Computed values

Ca4MgAg5 in P4/mmm, In substituting for Mg, 1 in 4 by BEEF-vdW (remark: doubtful: it includes the strain energy of another functional's geometry) → substitution energy 0.16 eV
MoP in P3m1, trigonal, Au dopant on a Mo site, 1 in every 18 substituted by SOGGA (remark: doubtful: it includes the strain energy of another functional's geometry) → substitution energy 3.66 eV
SrCa₅Te₆ in C2/m, monoclinic, Se dopant on a Te site (site 1 of 2), 1 in every 18 substituted by SevenNet-l3i5+D3(BJ) (machine-learned potential) → substitution energy -0.64 eV
ScAsTe in P4/nmm, tetragonal, P dopant on an As site, 1 in every 8 substituted by r²SCAN+SOC → substitution energy 0.15 eV
CuZnAs in F4̄3m, cubic, Ga dopant on a Zn site, 1 in every 8 substituted by r²SCAN+SOC → substitution energy 0.23 eV
CuF₃ in R3̄c, rhombohedral, Au dopant on a Cu site, 1 in every 8 substituted by DFT-PBEsol → substitution energy 1.13 eV
Nb₆PtAg in Pm3̄, cubic, Li dopant on an Ag site, 1 in every 4 substituted by r²SCAN+rVV10 → substitution energy 0.58 eV
Ga₃AlSeTe₅ in Cm, monoclinic, N dopant on a Se site, 1 in every 5 substituted by DFT (LDA) (remark: doubtful: it includes the strain energy of another functional's geometry) → substitution energy 1.77 eV
NaTePO₅ in P1̄, triclinic, F dopant on an O site (site 5 of 5), 1 in every 20 substituted by DFT-r2SCAN → substitution energy 0.90 eV
Ag₂SnSbTe₄ in P2/m, monoclinic, Pb dopant on a Sb site, 1 in every 4 substituted by DFT-PBEsol → substitution energy -0.32 eV
Sr₅InGe₂ in Fmmm, orthorhombic, Pb dopant on an In site, 1 in every 4 substituted by DFT-r2SCAN → substitution energy -0.93 eV
antiperovskite Ca3SnO in Pm-3m, Bi substituting for Sn, 1 in 8 by DFT-r2SCAN (remark: doubtful) → substitution energy -0.11 eV
Ti6NO in R-3, C substituting for O, 1 in 4 by DFT-PBEsol → substitution energy 4.17 eV
Co₃Si₇ in Im3̄m, cubic, Ge dopant on a Si site (4-fold site), 1 in every 28 substituted by vdW-DF-cx (remark: doubtful: it includes the strain energy of another functional's geometry) → substitution energy 0.33 eV
L10 MnAl, Ga dopant on an Al site, 1 in every 16 substituted by DFT-PBEsol → substitution energy 0.16 eV
LiLaC₂N₄ in P2₁/m, monoclinic, Cd dopant on a Li site, 1 in every 4 substituted by DFT-PBEsol → substitution energy 4.11 eV